Calculated properties

| formula | symmetry | theory | remark | mixing energy relative to ScAgGa and ScAgAl in the P-6m2 structure [meV/atom] |
|---|---|---|---|---|
| Sc2Ag2AlGa | Amm2 | rVV10 | doubtful: it includes the strain energy of another functional's geometry | -0.076 |
| Sc4Ag4AlGa3 | Imm2 | r²SCAN+rVV10 | doubtful: the cell and its end members may not have kept one structure | -1.444 |